First-principles data

Compound & Case & Functional & Remark & ΔΔE_ads vs. clean surface (positive = weaker binding) [eV] \\
\hline
MoI2 adsorbed on Mo(110) precovered with 10.7 N per nm² & 1.12 nm² cell & optB88-vdW//rev-vdW-DF2 & the same calculation in rev-vdW-DF2 missed its lab check on clean surfaces; the surface itself rearranges; a bond is so stretched that an adsorbate may be little more than its pieces; an adsorbed state may be short-lived; the layer has a lower arrangement that the search missed & 0.51 \\